DFT results

1. MgAg6Ga4 (space group P-6m2): r2SCAN energy width ΔE of the hyperbolic window 0.00 eV, interband ε_2 averaged over 800–2500 nm 43
2. Ca1 Cu1 In3 (space group I4mm): r2SCAN energy width ΔE of the hyperbolic window 0.00 eV, interband ε_2 averaged over 800–2500 nm 18